First-principles data

the monoanion [Ti(HPO4)(OH)3(H2O)2]⁻ in water solution (distorted octahedral, singlet, ligand bound by 1 phosphoryl O, protonated at phosphoryl O; ligand, in any protonation state: phosphate) was studied in ωB97M-V/SMD//B3LYP-D4 with no outer waters, where its Wiberg bond order from Ti to the ligand's phosphoryl O equals 0.60, its lowest Wiberg bond order from Ti to hydroxide equals 0.90, its highest Wiberg bond order from Ti to hydroxide equals 0.95, its lowest Wiberg bond order from Ti to water equals 0.25 and its highest Wiberg bond order from Ti to water equals 0.27. Within ωB97M-V/SMD//B3LYP-D4 with no outer waters, aqueous-phase [TiO(H3PO4)(H2O)4]2+ (distorted octahedral, singlet, ligand bound by 1 phosphoryl O, protonated at phosphoryl O ×3; ligand, in any protonation state: phosphate) is found to have a Wiberg bond order from Ti to the ligand's phosphoryl O of 0.49, a Wiberg bond order from Ti to oxo of 2.12, a lowest Wiberg bond order from Ti to water of 0.10 and a highest Wiberg bond order from Ti to water of 0.39.